Calculated properties

LDA run on Hf2TiNi(110) surface [P4/mmm], 4.4 Å thick finished: work function = 3.50 eV
PBEsol+SOC run on TiMn2O6(10-10) surface [P-31m], 4.1 Å thick (remark: not the ground state) finished: work function = 5.63 eV
OFR2 run on TiWNi2Si2(010) surface [P21/m], 9.0 Å thick finished: work function = 4.60 eV
PBEsol run on BaAg2GaSn(100) surface [P4/nmm], 4.7 Å thick finished: work function = 3.34 eV
PBEsol run on Hf2ZrS4Se2, Nb substituting for Zr in a sheet, 1 in 4 (remark: doubtful) finished: work function = 5.28 eV
HISS+SOC run on Ta4CoSi(100) surface [I422], 9.2 Å thick finished: work function = 3.44 eV
PBEsol run on Sc2Cu2Zn3(100) surface [C2/m], 8.3 Å thick finished: work function = 3.48 eV
r2SCAN run on Mg5MnPt6(001) surface [Immm], 18.7 Å thick finished: work function = 4.09 eV
MS-B86bl run on ordered Mg0.5Cd0.5Te(010) surface [C2/m], 6.3 Å thick finished: work function = 4.54 eV
HSE12s run on PdNiGe(10-10) surface [P-62m], 16.1 Å thick finished: work function = 4.63 eV
PBEsol run on CaPdBi, (100) film, about 11 Å thick (on the ordered crystal's own axes) finished: work function = 3.88 eV
rVV10 run on PVS4 [C2/m], sheet, 2 layers finished: work function = 5.30 eV